Calculations on LiFeF₄ (Cmmm) (uniaxially strained by +1.6% along [100]) with HSE06 yield a longest distance from Fe to its first shell of neighbours of 1.983 Å and a mean transverse strain of -0.332 %.
Calculations on marcasite-type FeSe2 (Pnnm) with r2SCAN yield a longest distance from Fe to its first shell of neighbours of 2.377 Å.
With r2SCAN, we obtain for Ca2FeCo3Si2P2 (C2) (+2.4% biaxial strain in the (001) plane) a longest distance from Fe to its first shell of neighbours of 2.243 Å and a strain normal to the (001) plane of -0.879 %.
Calculations on iron chromium sulfide (FeCr₂S₄) (C2/m) (at a pressure of 12 GPa) with r2SCAN yield a longest distance from Fe to its first shell of neighbours of 2.226 Å and a change in volume of -7.710 %.
With r2SCAN, we obtain for TiFe₂Co₂Au (Imm2) (biaxially strained by +2% in the (001) plane) (remark: doubtful) a longest distance from Fe to its first shell of neighbours of 2.491 Å and a strain normal to the (001) plane of -1.822 %.
With r2SCAN, we obtain for iron monoaluminide (FeAl) (Imma) a longest distance from Fe to its first shell of neighbours of 3.134 Å.
Calculations on iron arsenic sulfide (FeAsS) (P2₁/c) (at a pressure of 4.5 GPa) with r2SCAN yield a longest distance from Fe to its first shell of neighbours of 2.644 Å and a change in volume of -2.702 %.
Calculations on RbFeSe2 (C2/c) (-0.8% biaxial strain in the (010) plane) with HSE06 yield a longest distance from Fe to its first shell of neighbours of 2.382 Å and a strain normal to the (010) plane of 0.549 %.
Calculations on iron monoboride (FeB) (Cmcm) (biaxially strained by +1.2% in the (001) plane) with r2SCAN yield a longest distance from Fe to its first shell of neighbours of 2.216 Å and a strain normal to the (001) plane of -0.704 %.
With r2SCAN, we obtain for Fe5Ga (C2/m) (+2.4% uniaxial strain along [010]) a longest distance from Fe to its first shell of neighbours of 2.978 Å and a mean transverse strain of -0.544 %.